Calculated properties

crystal, space group, case, functional, result
Cd4ZnS3Se2, Cm, "neutral H interstitial, 30-atom cell", r²SCAN, maximum atomic displacement in the host lattice 0.740 Å
CaY2Te3, Immm, "(010) face, slab thickness = 12.2 Å", r²SCAN, mean nearest-neighbor separation 3.052 Å; slab thickness between the outermost nuclei 9.805 Å; minimum distance between any two atoms 2.958 Å